Calculations on holes in KBO2 [R-3c] with r2SCAN with spin–orbit coupling yield a S (900 K, doping 1e+18 cm⁻³) of 781 μV K⁻¹, a S (900 K, doping 1e+19 cm⁻³) of 582 μV K⁻¹, a S (900 K, doping 1e+20 cm⁻³) of 384 μV K⁻¹ and a S (900 K, doping 1e+21 cm⁻³) of 186 μV K⁻¹. With r2SCAN with spin–orbit coupling, we obtain for holes in the valence band of La2ZrO5 (lanthanum zirconium oxide) [Pnma] a S (900 K, doping 1e+18 cm⁻³) of 808 μV K⁻¹, a S (900 K, doping 1e+19 cm⁻³) of 610 μV K⁻¹, a S (900 K, doping 1e+20 cm⁻³) of 412 μV K⁻¹ and a S (900 K, doping 1e+21 cm⁻³) of 216 μV K⁻¹. With HSE06 with spin–orbit coupling, we obtain for electrons in ilmenite-type LiNbO3 [R-3] a S (900 K, doping 1e+18 cm⁻³) of -869 μV K⁻¹, a S (900 K, doping 1e+19 cm⁻³) of -670 μV K⁻¹, a S (900 K, doping 1e+20 cm⁻³) of -472 μV K⁻¹ and a S (900 K, doping 1e+21 cm⁻³) of -273 μV K⁻¹. Calculations on holes in the valence band of TbSF [P4/nmm] with HSE06 yield a S (900 K, doping 1e+18 cm⁻³) of 701 μV K⁻¹, a S (900 K, doping 1e+19 cm⁻³) of 503 μV K⁻¹, a S (900 K, doping 1e+20 cm⁻³) of 307 μV K⁻¹ and a S (900 K, doping 1e+21 cm⁻³) of 134 μV K⁻¹. Calculations on n-type carriers in Cu3VTe2Se2 [Cmm2] with r2SCAN with spin–orbit coupling (remark: The undoped crystal's own electrons and holes change the coefficient by 10 μV/K or more up to 10¹⁸ per cm³ at 600 K and up to 10²⁰ at 900 K, and the second set's often at heavier doping and lower temperature too. Those values, of which some even have their sign reversed, hang on the gap, and on giving electrons and holes the same relaxation time. r2SCAN usually makes a gap too narrow) yield a S (900 K, doping 1e+18 cm⁻³) of 270 μV K⁻¹, a S (900 K, doping 1e+19 cm⁻³) of -46 μV K⁻¹, a S (900 K, doping 1e+20 cm⁻³) of -424 μV K⁻¹ and a S (900 K, doping 1e+21 cm⁻³) of -248 μV K⁻¹. With HSE06 with spin–orbit coupling, we obtain for holes in BaCaZr2O6 [Imm2] a S (900 K, doping 1e+18 cm⁻³) of 845 μV K⁻¹, a S (900 K, doping 1e+19 cm⁻³) of 647 μV K⁻¹, a S (900 K, doping 1e+20 cm⁻³) of 449 μV K⁻¹ and a S (900 K, doping 1e+21 cm⁻³) of 253 μV K⁻¹. Calculations on holes in the valence band of Mg2Al2Te2S3 [P-3m1] with HSE06 with spin–orbit coupling yield a S (900 K, doping 1e+18 cm⁻³) of 552 μV K⁻¹, a S (900 K, doping 1e+19 cm⁻³) of 356 μV K⁻¹, a S (900 K, doping 1e+20 cm⁻³) of 171 μV K⁻¹ and a S (900 K, doping 1e+21 cm⁻³) of 56 μV K⁻¹. With HSE06 with spin–orbit coupling, we obtain for electrons in SrTeO3 [P21/c] a S (900 K, doping 1e+18 cm⁻³) of -691 μV K⁻¹, a S (900 K, doping 1e+19 cm⁻³) of -493 μV K⁻¹, a S (900 K, doping 1e+20 cm⁻³) of -296 μV K⁻¹ and a S (900 K, doping 1e+21 cm⁻³) of -118 μV K⁻¹.